Computed values

- reaction Ru(chd)(CO)* → Ru(chd)* + CO* on Ru(10-15), chd: 1,3-cyclohexadiene: RPBE//rev-vdW-DF2 (remark: the top lies below the separated reactants or products) intrinsic activation energy of the surface step, from the adsorbed reactant -0.03 eV
- elementary step CH2CN* + * → CHCN* + H* on Mo(110): rev-vdW-DF2 (remark: this method missed its lab check) intrinsic activation energy of the surface step, from the adsorbed reactant 0.69 eV